Simulation summary

With DFT (r2SCAN), we obtain for the (110) surface of Na2HgO2 (I4/mmm) (9.8 Å film) an ionization potential of 5.05 eV.